Computed values

| Compound | Symmetry | Functional | Remark | Energy of mixing from BaMoO4 and BaWO4 in the I41/a structure [meV/atom] |
|---|---|---|---|---|
| Ba2MoWO8 | I-4 | LAK | doubtful: it includes the strain energy of another functional's geometry | 0.138 |